{"formula": "SrNi2Ge2", "sg": "I4/mmm, #139", "case": "uniaxially strained by +3% along [001]", "xc": "revTPSS", "density of states within about 0.2 eV of the Fermi energy [states/eV per atom]": 0.643}
{"formula": "SrSnPb2", "sg": "P4/mmm, #123", "case": "1 GPa", "xc": "PBE+D3(BJ)", "remark": "doubtful", "density of states within about 0.2 eV of the Fermi energy [states/eV per atom]": 0.348, "average electron speed at the Fermi level [10⁵ m/s]": 5.020}